Simulation summary

marcasite-type ruthenium diphosphide by GGA-PBEsol -> bulk modulus 208 GPa
Ti2N2O [Cmc21] by MACE-MPA-0+D3(BJ) (machine-learned potential) -> bulk modulus 30 GPa
orthorhombic Mn-Fe-Pd-Ni compound MnFePdNi [No. 47] by PET-OMat-S (machine-learned potential) -> bulk modulus 90 GPa
B1 indium nitride by r²SCAN -> bulk modulus 186 GPa; vs experiment: bulk modulus 163 GPa (rock-salt, high-pressure phase, zero-pressure value, energy-dispersive XRD)
CrZrCN [P4/mmm] by MACE-MPA-0 (machine-learned potential) -> bulk modulus 222 GPa
YIn2N3 [Immm], on the lattice of YSc2N3 by MACE-MPA-0 (machine-learned potential) -> bulk modulus 220 GPa
In3GaSe3S [P3m1] by PET-OMat-S+D3(BJ) (machine-learned potential) -> bulk modulus 31 GPa
rhombohedral ordered Ta0.625Nb0.375C [No. 160] by PET-OMAD-S (machine-learned potential) -> bulk modulus 293 GPa
trigonal ordered ReS0.5Se1.5 [No. 164] by PBE+D3(BJ) -> bulk modulus 53 GPa
orthorhombic hafnium tungsten titanium oxide HfWTi2O8 [No. 25] by GGA-PBEsol -> bulk modulus 111 GPa
tetragonal lithium beryllium arsenide LiBeAs [No. 129] by WC -> bulk modulus 63 GPa
dhcp Al [P63/mmc], started as P63/mmc by r²SCAN -> bulk modulus 92 GPa; vs experiment: Al (Fm-3m): bulk modulus 70 GPa
rhombohedral sodium iron palladium oxide Na3Fe3PdO8 [No. 166] by PET-OMat-S (machine-learned potential) (remark: not the ground state) -> bulk modulus 93 GPa
Sn2GeSi [P-4m2] by GGA-PBEsol -> bulk modulus 56 GPa
monoclinic Sr-Hf-Al compound Sr3Hf3Al16 [No. 12] by PET-OMAD-S (machine-learned potential) -> bulk modulus 66 GPa
monoclinic ordered In0.75Ga0.125Al0.125As [No. 6] by PET-OMAD-S (machine-learned potential) -> bulk modulus 55 GPa